Simulation summary

Zr₆Mn₇(001) surface (C2/m) was studied in DFT (r2SCAN), where its vacuum work function equals 3.5 eV.